{"compound": "the Al-terminated θ-CuAl2(110) / 27.8 O atoms per nm² / Al2-terminated θ-CuAl2(110) junction", "system": "listed from the bottom up, close-packed rows parallel", "method": "PBEsol + Landauer transport", "remark": "the same calculation in r2SCAN missed its lab check on sharp joins of pure metals; an idealized interface; may not be converged; tunneling, so only an order of magnitude; a lower structure may exist", "specific resistance [fΩ m²]": 208, "mean electron reflection probability [%]": 99.5, "Landauer conductance per area [×10¹⁵ S/m²]": 0.004785}
{"compound": "the Σ3 (112)[1-10] symmetric tilt grain boundary in fcc Cu", "method": "r²SCAN + Landauer transport", "remark": "this method missed its lab check", "specific resistance [fΩ m²]": 0.105, "mean electron reflection probability [%]": 10.6, "Landauer conductance per area [×10¹⁵ S/m²]": 1.008}
{"compound": "fcc copper(111) / fcc rhodium(111)", "system": "3 small configurations sampled and the lowest in energy kept, lower crystal first, 2D unit cells matched 13:12, largest strain 1.1%, 16° between the crystals' close-packed rows, about 50% of each interface plane's atoms randomly swapped with the other's", "method": "PBEsol + Landauer transport", "remark": "the same calculation in r2SCAN missed its lab check on sharp joins of pure metals; the mixing is imposed, and needn't be stable", "specific resistance [fΩ m²]": 0.700, "mean electron reflection probability (incident from the lower Cu) [%]": 34.5, "mean electron reflection probability (incident from the upper Rh) [%]": 67.4, "Landauer conductance per area [×10¹⁵ S/m²]": 0.7279}
{"compound": "extrinsic stacking fault on (1 1 1) with displacement vector 1/6[1 1 -2] on each of two planes in fcc Ir", "method": "PBEsol + Landauer transport", "remark": "the same calculation in r2SCAN missed its lab check", "specific resistance [fΩ m²]": 0.106, "mean electron reflection probability [%]": 16.8, "Landauer conductance per area [×10¹⁵ S/m²]": 1.594}
{"compound": "Σ51 (551)[1-10] symmetric tilt grain boundary in CsCl-type NiAl", "method": "PBEsol + Landauer transport", "remark": "the same calculation in r2SCAN missed its lab check on pure metals' clean boundaries; may depend on the cell's size", "specific resistance [fΩ m²]": 0.451, "mean electron reflection probability [%]": 32.0, "Landauer conductance per area [×10¹⁵ S/m²]": 0.7094}
{"compound": "(11-25) symmetric tilt grain boundary about the [1-100] axis in hcp Re", "method": "LAK + Landauer transport", "remark": "the same calculation in r2SCAN missed its lab check", "specific resistance [fΩ m²]": 1.07, "mean electron reflection probability [%]": 58.5, "Landauer conductance per area [×10¹⁵ S/m²]": 0.5446}
{"compound": "Σ25 (534)[11-2] symmetric tilt grain boundary in CsCl-type IrAl", "method": "LAK + Landauer transport", "remark": "the same calculation in r2SCAN missed its lab check on pure metals' clean boundaries; may not be converged", "specific resistance [fΩ m²]": 11.8, "mean electron reflection probability [%]": 76.9, "Landauer conductance per area [×10¹⁵ S/m²]": 0.06530}
{"compound": "(32-52) twin boundary in hexagonal close-packed ruthenium", "method": "r²SCAN + Landauer transport", "remark": "this method missed its lab check", "specific resistance [fΩ m²]": 0.733, "mean electron reflection probability [%]": 53.0, "Landauer conductance per area [×10¹⁵ S/m²]": 0.7227}
{"compound": "asymmetric 46.8° grain boundary (1 -12 8)/(14 -3 2) (Σ19) in fluorite CoSi2", "method": "PBEsol + Landauer transport", "remark": "the same calculation in r2SCAN missed its lab check on pure metals' clean boundaries; a lower structure may exist; may depend on the cell's size; may not be converged", "specific resistance [fΩ m²]": 1.81, "mean electron reflection probability [%]": 59.3, "Landauer conductance per area [×10¹⁵ S/m²]": 0.3275}
{"compound": "Σ17 (223)[1-10] symmetric tilt grain boundary in fluorite NiSi2", "method": "r²SCAN + Landauer transport", "remark": "this method missed its lab check on pure metals' clean boundaries; a lower structure may exist; may depend on the cell's size", "specific resistance [fΩ m²]": 3.84, "mean electron reflection probability [%]": 68.5, "Landauer conductance per area [×10¹⁵ S/m²]": 0.1786}
{"compound": "the hcp Ru(0001) / bcc Mo(110) junction", "system": "mean of 3 small samples, listed from the bottom up, matched at 15:14 surface cells, strained by up to 1.4%, each crystal's close-packed rows turned from the last one's by 11°, with about 50% of the atoms exchanged at random between the two interfacial planes", "method": "r²SCAN + Landauer transport", "remark": "this method missed its lab check on sharp joins of pure metals; the mixing is imposed, and needn't be stable", "specific resistance [fΩ m²]": 0.893}
{"compound": "antiphase boundary on (0 0 1) with displacement vector 1/2[1 0 0] in fluorite AuAl2", "method": "r²SCAN + Landauer transport", "remark": "this method missed its lab check on pure metals' clean boundaries", "specific resistance [fΩ m²]": 0.604, "mean electron reflection probability [%]": 30.7, "Landauer conductance per area [×10¹⁵ S/m²]": 0.5076}